Simulation summary

## HfZrRu2Bi2 in No. 115
HSE06 results
E_f: -0.4 eV atom⁻¹

## AgCuHgSiS4 in No. 82
PET-MAD-S 1.6 (machine-learned potential) results
remark: without LO-TO splitting
maximum zone-center phonon frequency (no LO-TO splitting): 481 cm⁻¹

## Na2MnSnCl6 in R3
LDA results
CBM effective mass: 1.56 m_e

## Sc2PbTiO6 in No. 146, (0001) in-plane biaxial strain of +1.2%
MACE-MPA-0 (machine-learned potential) results
strain energy: 3.214 meV/atom
average in-plane stress (tensile positive): 3.311 GPa

## LaYInAl in F-43m
PBEsol results
D(E) averaged from about 0.2 eV below to about 0.2 eV above EF: 0.468 states/eV per atom
average electron speed at the Fermi level: 4.601 10⁵ m/s
VRH shear modulus G: 29.23 GPa
VRH-averaged elastic modulus E: 75.42 GPa
second-order elastic constant C11: 75.20 GPa
second-order elastic constant C12: 52.18 GPa

## CoGe in Pnma
LDA results
D(E) averaged from about 0.4 eV below to about 0.4 eV above EF: 0.811 states/eV per atom

## Mg5STe4 in No. 119
r2SCAN results
hole effective mass (harmonic mean over directions): 0.534 m_e

## HgGa4P4Se in No. 160, (0001) in-plane biaxial strain of -0.75%
HSE06 results
lowest zone-center optical phonon frequency (negative if imaginary): 27.38 cm⁻¹

## Pd2B in No. 58, uniaxially strained by +2% along [001]
HSEsol results
lowest zone-center optical phonon frequency (negative if imaginary): 102.3 cm⁻¹

## Y3NbRu4 in No. 123
HSEsol results
remark: doubtful
D(E) averaged from about 0.2 eV below to about 0.2 eV above EF: 0.301 states/eV per atom

## Zr8AlIn in No. 83
TM results
mean atomic volume: 22 A^3/atom

## Lu5N4 in No. 166, fixed Sc5N4 cell
r²SCAN+D3(BJ)-ATM results
D(E) averaged from about 0.2 eV below to about 0.2 eV above EF: 0.274 states/eV per atom

## CaAg5Ga in No. 119
HSE06 results
E_f: -0.2 eV atom⁻¹

## YMnF6 in No. 225
r2SCAN results
theoretical density: 3.122 g/cm3
nearest-neighbor distance averaged over all atoms: 1.955 Å
unit-cell parameter a: 8.186 Å
mean Mn-site bond distance (CN = 6): 1.924 Å

## La2ZnHfO6 in R-3
MACE-MPA-0 (machine-learned potential) results
lowest zone-center optical phonon frequency (negative if imaginary): -65.53 cm⁻¹

## CaZrIr2Al in No. 119
r2SCAN results
electron-phonon resistivity at 300 K: 34 μΩ-cm